Calculated properties

* a-TiO2 (4.1 OH/nm²), reaction [C4H9S]* + Hf(NMe2)4 → NMe2* + [C4H9S]Hf(NMe2)3 (Hf(NMe2)4 = tetrakis(dimethylamido)hafnium) at a full inhibitor layer of butanethiol (bound by BuSH + OH* → C4H9S* + H2O; 2.7 per nm²), 1.46 nm² cell: HSE06-D3(BJ)//r2SCAN+rVV10 (remark: not checked against measurements; one patch of a glass that a learned potential made) energy of the separated products relative to the separated reactants 0.25 eV
* an isolated pair of neutral Ti and Ru atoms, lowest electronic state found, head-on collision, by centre-of-mass energy: scalar-relativistic r2SCAN (remark: not checked against measurements) minimum approach distance at an energy of 300 eV 0.796 Å, minimum approach distance at an energy of 1000 eV 0.587 Å, minimum approach distance at an energy of 3000 eV 0.4043 Å
* silicon-I, complex formed by a substitutional carbon dopant and a single vacancy (C_Si–V_Si), charge -2, atom: Si with 4 Si at 2.34 to 2.92 Å, 2.1 Å from the defect: HSE06 ΔSCF on r2SCAN geometries (remark: such values missed their lab check; the ground state's spin is unsure; one k-point can split like atoms by about 0.3 eV; the frozen core may make Si's shifts 10 to 20% too large) ΔEB(Si 2p) relative to the perfect crystal -1.11 eV
* non-crystalline In-Zn oxide of metal composition In:Zn = 1:1, O atom (of a hydroxyl; neighbours In at 2.16 Å (which has 6 O), In at 2.18 Å (5 O); H at 0.986 Å; 0.99 Å from the defect) at interstitial H (charge -1; as a hydroxyl; nearest metals In at 2.6 Å, In at 2.6 Å, Zn at 2.7 Å, In at 2.7 Å and In at 2.9 Å): HSE06 on r2SCAN geometries (remark: such values missed their lab check; a learned potential made the glass; it may ionize in a larger cell; metals trap two of the electrons, and in HSE06 such forms are almost never as stable as charge +1) oxygen-17 quadrupolar coupling C_Q 7.23 MHz, quadrupole asymmetry parameter η 0.42
* substitutional Cl at the O site in a-InGaZnO with In:Ga:Zn = 5:1:6, mean over sites: HSE06 (relaxed in HSE06) (remark: a learned potential made the glass; not checked against measurements; some sites trap no further electrons; some of its traps are shallow in r2SCAN, and may ionise in a larger cell) (+/-) thermodynamic transition level below the conduction band edge -0.90 eV
* gaseous FeOCl⁺, quintet, cation of: chlorooxoiron: B2GP-PLYP-D3(BJ)//ωB97X-D3(BJ) (remark: the triplet is spin-contaminated, so the true gap may differ much; spin-contaminated) electronic energy of the triplet state with respect to the quintet state 0.45 eV
* a-InGaZnO (In:Ga:Zn = 2:1:2), Zn atom (neighbours O at 1.90, 2.03 and 2.06 Å; nearest metal Zn at 2.61 Å; 2.2 Å from the defect) at an O vacancy (charge +1; the missing O was bonded to 1 In, 1 Ga and 1 Zn; nearest metals In at 2.1 Å, Zn at 2.2 Å, Ga at 2.5 Å, Zn at 3.4 Å and Zn at 3.5 Å): LAK on r2SCAN geometries (remark: a learned potential made the glass; it may ionize in a larger cell; this form is never the stable one in HSE06) s contribution to the local spin moment in the PAW sphere 0.033 electrons, p-orbital spin population in the atom's PAW sphere 0.034 electrons, local d spin magnetization in the PAW sphere 0.009 electrons
* monoclinic hafnium oxide, cobalt at an interstitial site (Co_i), net spin 1 μB at charge 0 and 0 μB at charge -1: DFT-HSE06 (remark: a lower electronic state was found; such values missed their lab check) Franck–Condon relaxation energy in charge state 0 after a vertical transition from charge state -1 0.95 eV, SHR in charge state 0, from the geometry of charge state -1 28, effective mode energy in charge state 0, one-dimensional 0/-1 configuration coordinate 27 meV, Franck–Condon relaxation energy in charge state -1 after a vertical transition from charge state 0 0.96 eV, SHR in charge state -1, from the geometry of charge state 0 27, effective mode energy in charge state -1, one-dimensional 0/-1 configuration coordinate 28 meV
* the reaction CCHCHCHCC* → CCHCHCHC* + C* on Ir(111): rev-vdW-DF2 (remark: this method missed its lab check) activation energy (Ea) relative to the adsorbed reactant state 0.90 eV
* isolated neutral Zn–Pt atom pair, lowest electronic state found, spin-unrestricted: scalar-relativistic r2SCAN ⟨S^2⟩ at 1.4 Å separation 0.00, ⟨S^2⟩ at 1.5 Å separation 0.00, ⟨S^2⟩ at 1.6 Å separation 0.00, ⟨S^2⟩ at 1.8 Å separation 0.00, ⟨S^2⟩ at 2 Å separation 0.00, ⟨S^2⟩ at 2.2 Å separation 0.40
* aqueous-phase ligand exchange [Ga(H3SiO4)(H2O)5]²⁺ + H3SiO4⁻ → [Ga(H3SiO4)2(H2O)4]⁺ + H2O, ligand, in any protonation state: silicate: LC-ωPBE-D3(BJ)/SMD//B3LYP-D4 with no outer waters (remark: the same calculation in ωB97M-V/SMD missed its lab check; the method's mean absolute error on like measurements is 8.8 log units) log₁₀ K_bind (25 °C) 17.0
* gaseous C6F5⁺, singlet, cation of: pentafluorophenyl radical: r2SCAN-D4//ωB97X-D3(BJ) (remark: a ground state's spin is unsure) Eel(S = 1) − Eel(S = 0) 0.02 eV